rhombohedral AlBiO₃ (R3c), uniaxial [11-20] strain of -2.4% / GGA-PBEsol / energy relative to the unstrained structure: 4.888 meV per atom / uniaxial stress (tension positive): -5.875 GPa
Be3CdHg3S7 (R3m), +1% uniaxial strain along [0001] / SevenNet-0 (machine-learned potential) / energy relative to the unstrained structure: 0.641 meV per atom / uniaxial stress (tension positive): 0.977 GPa
Ta₇Mo intermetallic (I4/mmm), +1.5% equibiaxial strain in (001) / EAM (force field) / energy relative to the unstrained structure: 5.879 meV per atom / mean in-plane stress (negative in compression): 3.557 GPa
Bi₂Sb₄SeTe₈ (P3m1), +4.5% [1-100]/[11-20] shear strain / rev-vdW-DF2 / energy relative to the unstrained structure: 5.489 meV per atom / stress in shear: 1.184 GPa
magnesium manganese oxide (Mg₃MnO₄) (Pmmm), +1.6% equibiaxial strain in (010) / rigid-ion Morse (force field) / energy relative to the unstrained structure: 4.494 meV per atom / mean in-plane stress (negative in compression): 4.380 GPa
CoNi5 (P-62m), -2% biaxial strain in the (0001) plane / CHGNet 0.3.0 (machine-learned potential) / energy relative to the unstrained structure: 10.36 meV per atom / mean in-plane stress (negative in compression): -8.215 GPa
Ga₃InBP₅ (R3m), -1.5% equibiaxial strain in (11-20) / MACE-MPA-0 (machine-learned potential) / energy relative to the unstrained structure: 4.248 meV per atom / mean in-plane stress (negative in compression): -2.276 GPa
Fe₇Ni intermetallic (Pmmm), -2.25% (001) biaxial strain, out-of-plane dimension fixed / EAM (force field) / energy relative to the unstrained structure: 17.98 meV per atom / mean in-plane stress (negative in compression): -11.71 GPa
indium gallium telluride (In₅Ga₃Te₈) (Pm), +1.5% (001) biaxial strain, out-of-plane dimension fixed / GGA-PBEsol (remark: doubtful) / energy relative to the unstrained structure: 3.619 meV per atom
Ni2AlIn (Pmma), +3.6% shear strain between [010] and [100] / MACE-MPA-0 (machine-learned potential) / energy relative to the unstrained structure: 2.654 meV per atom / stress in shear: 1.479 GPa
vanadium thallium fluoride (VTl₂F₄) (I4/mmm), -2% equibiaxial strain in (110) / PET-OMat-S (machine-learned potential) / energy relative to the unstrained structure: 2.794 meV per atom / mean in-plane stress (negative in compression): -1.289 GPa
V₈CrMo₃ intermetallic (C2/m), +1.5% equibiaxial strain in (100) / PET-MAD-S 1.6 (machine-learned potential) / energy relative to the unstrained structure: 4.728 meV per atom / mean in-plane stress (negative in compression): 3.573 GPa